Computed values

formula & case & method & remark & quadrupole coupling C_Q of ¹⁷O [MHz] & field-gradient asymmetry η \\
\hline
reduced-density amorphous InGaZnO4 (ρ = 4.75 g cm⁻³) & O atom (bonded to 1 In and 2 Zn at 1.84 to 2.07 Å), quenched sample no. 3, free of defects & r2SCAN meta-GGA & such values missed their lab check; a learned potential made the glass & 4.70 & 0.38 \\